Simulation summary

HfO2 (amorphous, 6.7 surface OH per nm²), Si atom (bonded to O and 3 C) of intact adsorbed SiMe3(OH), coverage = 0.84/nm2; r2SCAN ΔSCF on r2SCAN+rVV10 geometries (remark: not checked against measurements; one small patch, and a learned potential made the glass); core-level Si 2p3/2 binding-energy shift (relative to Si bonded to O and 3 C in gaseous SiMe3(OH)): -0.70 eV; initial-state part of the Si 2p3/2 shift (relative to Si bonded to O and 3 C in gaseous SiMe3(OH)): 0.43 eV; final-state (screening) part of the Si 2p3/2 shift (relative to Si bonded to O and 3 C in gaseous SiMe3(OH)): -1.13 eV